Formula	Method	Remark	Thermochemical threshold energy at 0 K [eV]
gas-phase dissociative electron attachment e⁻ + HfCl2(OtBu) → HfCl(OtBu)⁻ + Cl	ωB97M-V//ωB97X-D3(BJ)	not checked against measurements	4.36
gas-phase dissociative electron attachment e⁻ + SnMeBr2 → SnBr2⁻ + CH3	B2GP-PLYP-D3(BJ)//ωB97X-D3(BJ)	not checked against measurements	-0.77
gas-phase dissociative electron attachment e⁻ + GaEt2 → GaEt + C2H5⁻	B2GP-PLYP-D3(BJ)//ωB97X-D3(BJ)	not checked against measurements	1.57
dissociative (e,2e) ionization of gas-phase Ti(SH)$_{4}$ to SH⁺ and neutral Ti(SH)$_{3}$	PBE0-D3(BJ)//ωB97X-D3(BJ)	not checked against measurements	13.37
the gas-phase dissociative ionization e⁻ + TiMeF3 → TiF3⁺ + CH3 + 2 e⁻	ωB97M-V//ωB97X-D3(BJ)	not checked against measurements	11.85
gas-phase dissociative electron attachment e⁻ + GeH3(SMe) → GeH2(SMe) + H⁻	B2GP-PLYP-D3(BJ)//ωB97X-D3(BJ)	not checked against measurements	2.84
the gas-phase dissociative electron attachment e⁻ + MgCp(SMe) → Mg(SMe) + Cp⁻	PBE0-D3(BJ)//ωB97X-D3(BJ)	not checked against measurements	1.70
gas-phase dissociative electron attachment e⁻ + W(NtBu)2(NMe2) → W(NtBu)(NMe2)⁻ + NtBu	r2SCAN-D4//ωB97X-D3(BJ)	not checked against measurements; a ground state's spin is unsure	4.94